Compound	System	Functional	Remark	Average effective coordination number (ECN) of zinc atoms	Average Zn bond length [angstrom]	Mean Zn Bader charge [e]	Mean bond-vector change far from the dopant atoms [angstrom]
a free-standing (100) film of 7 cation layers cut from rock salt (Fm-3m) MgO	3×3 cell, bare, doped with 1 Zn for Mg per 79 Å² cell, dopants in the outermost cation layer	r2SCAN+rVV10	not checked against measurements	5.0	2.111	1.26	0.00